Calculated properties

Aluminum at the indium position in cubic indium(III) phosphide (space group F4̄3m) (chemical potentials referenced to the elemental phases) was studied in DFT-HSE06 (remark: not checked against measurements), where its ΔH_f (E_F = E_VBM + E_g/2) equals -0.72 eV, its preferred defect charge q with the electron chemical potential at mid-gap equals 0.00 e and its E_form at the VBM (q = 0) equals -0.72 eV.

Aluminum at the niobium position in ferroelectric LN (chemical potentials referenced to the elemental phases) was studied in DFT-HSE06 (remark: a hybrid suits this metal reservoir poorly; not checked against measurements), where its ΔH_f (E_F = E_VBM + E_g/2) equals 2.72 eV, its preferred defect charge q with the electron chemical potential at mid-gap equals -2 e and its E_form at the VBM (q = -2) equals 7.95 eV.

Within DFT-HSE06, lithium at an interstitial site in diamond-cubic germanium (space group Fd3̄m) (chemical potentials referenced to the elemental phases) (remark: an unsure finite-size correction; a lower state may be missing; not checked against measurements) is found to have a ΔH_f (E_F = E_VBM + E_g/2) of 0.03 eV, a preferred defect charge q with the electron chemical potential at mid-gap of 1 e and an E_form at the VBM (q = +1) of -0.35 eV.

Within rev-vdW-DF2 with HSE06 band edges, copper at the antimony position in rhombohedral antimony tritelluride (chemical potentials referenced to the elemental phases) (remark: an unsure finite-size correction; not checked against measurements) is found to have a ΔH_f (E_F = E_VBM + E_g/2) of 0.21 eV and a preferred defect charge q with the electron chemical potential at mid-gap of -2 e.

P on Sb's site in zinc-blende GaSb (space group F-43m) (with the pure elements as reservoirs) was studied in rev-vdW-DF2 with HSE06 band edges (remark: an unsure finite-size correction; not checked against measurements), where its ΔH_f (E_F = E_VBM + E_g/2) equals -0.38 eV and its preferred defect charge q with the electron chemical potential at mid-gap equals 0.00 e.

P on N's site in InAl7N8 (space group Cm) (an ordered alloy, on the 2a site with 4 Al neighbours at a mean 1.94 Å, with the pure elements as reservoirs) was studied in r2SCAN with HSE06 band edges (remark: not checked against measurements), where its ΔH_f (E_F = E_VBM + E_g/2) equals 3.12 eV and its preferred defect charge q with the electron chemical potential at mid-gap equals 0.00 e.

Potassium at an interstitial site in α-quartz silicon dioxide (space group P3₂21) (chemical potentials referenced to the elemental phases) was studied in DFT-HSE06 (remark: a lower state may be missing; not checked against measurements), where its ΔH_f (E_F = E_VBM + E_g/2) equals 0.27 eV, its preferred defect charge q with the electron chemical potential at mid-gap equals 1 e and its E_form at the VBM (q = +1) equals -3.64 eV.

Carbon at the zirconium position in t-zirconium oxide (chemical potentials referenced to the elemental phases) was studied in DFT-HSE06 (remark: a hybrid suits this metal reservoir poorly; not checked against measurements), where its ΔH_f (E_F = E_VBM + E_g/2) equals 9.03 eV, its preferred defect charge q with the electron chemical potential at mid-gap equals 0.00 e, its E_form at the VBM (q = +4) equals 2.24 eV, its E_form at the VBM (q = +2) equals 5.33 eV, its E_form at the VBM (q = 0) equals 9.03 eV and its E_form at the VBM (q = -4) equals 27.16 eV.